DFT results

Formula, Symmetry, System, Functional, Result
GaAl₂Ir₂La₂, "C2/m, #12", -, DFT (r2SCAN), volume 20.9 Å³ per atom
AlAuS₂, "P2/c, #13", "(110) slab, 6.3 Å thick", DFT (r2SCAN), ionization potential 6.78 eV